Calculated properties

RbCOF₃ (No. 14), substitutional calcium on the rubidium site, dopant: Ca, 12.5% by PBEsol → avg. dopant–NN distance (15 neighbors) 3.028 Å, ΔV/V (per-atom volumes) 4.694 %